Computed values

Rh2Al5 [P63/mmc], Ti substituting for Rh (12-fold site), 1 in 8; DFT-LDA (remark: doubtful: it includes the strain energy of another functional's geometry); substitution energy 2.7 eV
(010) Sr2ZnGeN surface [P21/m], t_film = 5.6 Å; HSE06 hybrid DFT; work function 2.6 eV
Y3GaS6 [Cmc21], Sn_Ga, substituted fraction x = 1/4; DFT (PBEsol); net spin moment of the cell 1 μB; largest spin moment on one atom 0.191 μB
(100) LaHf2Ir2 surface [I4/mmm], t_film = 8.9 Å; HSE06 hybrid DFT; density of states within about 0.2 eV of the Fermi level 0.971 states/eV per atom
Sr4Cu3AgZn2 [Cm]; r2SCAN meta-GGA; volume 25 Å³/atom
ordered In0.8Al0.2As [Cm], Al_In^0 (site 1 of 2), 30-atom supercell, referenced to the pure elements; DFT (PBEsol); formation energy -0.4 eV
K2Po [Fm-3m]; MN12-SX; calculated widest gap near the Fermi level 1.736 eV; calculated gap between filled and empty levels 1.736 eV
Ga5Al3P3As5 [P3m1], In_Ga (site 1 of 5), substituted fraction x = 1/15; HSE06 hybrid DFT (remark: doubtful: it includes the strain energy of another functional's geometry); substitution energy 0.3 eV
(110) Sc5ZrRh4 surface [P4/mmm], t_film = 4.5 Å; DFT (PBEsol); work function 3.7 eV
SrReF6 [Fm-3m], (110) surface, 9.2 Å film; DFT (PBEsol); work function 4.2 eV
PtPd6Au2 [C2/m]; MACE-MPA-0 (machine-learned potential); lowest optical phonon at the zone centre (negative if imaginary) 63.02 cm⁻¹
Np2Se5 [P42/nmc]; HSE06 hybrid DFT; largest spin moment on one atom 3.573 μB
(100) stannite-type CuZn2InS4 surface, t_film = 13.6 Å; r²SCAN+D3(BJ)-ATM+SOC; electron affinity 3.7 eV
Hf4PtS10 [C2/m]; rVV10 (remark: without LO-TO splitting); highest zone-center phonon 330 cm-1
(001) AgCuAu2Sn2 surface [Immm], t_film = 6.8 Å; r2SCAN meta-GGA; calculated band gap 0.0 eV
(110) PbSn2S2Se surface [Cmc21], t_film = 17.0 Å; rev-vdW-DF2 (remark: doubtful: the cells may differ in a second way, such as a distortion that only some of them made, so their differences needn't come from the stated change); ionization potential 4.8 eV